DFT results

At the hybrid DFT (HSE06) level, a Si atom (bonded to 3 O at 1.63 to 1.66 Å and 1 Si at 2.56 Å; 1.4 Å from the defect's centre; 3.2 Å into the amorphous SiO2 from the interface) at an O vacancy (charge 0; 2.2 Å into the amorphous SiO2 from the interface) in a stack of SiO2 on Si0.5Ge0.5(001) strained to Si (remark: one small model of the interface; the alloy is an ordered stand-in) shows a ground-state IAO charge of Si of 1.40 e.